Simulation summary

Within SevenNet-0 (machine-learned potential), Hf4GaP in I422 is found to have a compression modulus of 145 GPa.
Within DFT-HSE06, ZrRu3B in Pm-3m is found to have a compression modulus of 266 GPa.
Within PET-OMAD-S (machine-learned potential), Ti2Ru3PtAl2 in P4/mmm is found to have a compression modulus of 204 GPa.
CaAg2P in Cm was studied in HISS, where its compression modulus equals 54 GPa.
TiWCoCu in Pmmm was studied in DFT-HSE06, where its compression modulus equals 214 GPa.
Within PET-OMAD-S (machine-learned potential), MgRhZn in I4mm is found to have a compression modulus of 98 GPa.
Within DFT-PBEsol, TiNb3CN3 in Pm-3m is found to have a compression modulus of 322 GPa.
Within DFT-PBEsol, Na3Ag2AuF6 in C2/m is found to have a compression modulus of 40 GPa.
Ba6GeO8 in Fm-3m was studied in DFT-PBEsol, where its compression modulus equals 83 GPa.
RuCd2 in I4/mcm was studied in PET-OMat-S (machine-learned potential), where its compression modulus equals 81 GPa.
Within DFT-r2SCAN, nickel monoboride in Pnma is found to have a compression modulus of 273 GPa.
La5ScIn2N2 in I4/mmm was studied in HISS, where its compression modulus equals 78 GPa.
Within PET-OMAD-S (machine-learned potential), ScYAlN3 in P-3m1 is found to have a compression modulus of 194 GPa.
Within LDA+U, Y2VAsO8 in I-4m2 is found to have a compression modulus of 151 GPa.
Within DFT-PBEsol, Mg2Cu3Sb in R-3m is found to have a compression modulus of 88 GPa.
Ta2Mo3Ni in R-3m was studied in PET-OMat-S (machine-learned potential), where its compression modulus equals 214 GPa.
Ti2S in P-3m1 was studied in PET-OMAD-S (machine-learned potential), where its compression modulus equals 123 GPa.
KRbAuBr3F in Pm was studied in DFT-HSE06, where its compression modulus equals 12 GPa.
Within DFT-PBEsol, Cu4TeSe5 in I4/m is found to have a compression modulus of 93 GPa.
Within DFT-PBEsol, KSr2SbO in P4/mmm is found to have a compression modulus of 46 GPa.
AlNb2Ru3 in P4/mmm was studied in PET-OMat-S (machine-learned potential), where its compression modulus equals 220 GPa.
Within PET-OMAD-S+D3(BJ) (machine-learned potential), Ag2Hg2P2Se5S3 in P1 is found to have a compression modulus of 46 GPa.
Within PET-OMat-S (machine-learned potential), Ti4C in I41/amd is found to have a compression modulus of 139 GPa.
Ca4MgCdPd4 in C2/m was studied in PET-OMAD-S (machine-learned potential), where its compression modulus equals 61 GPa.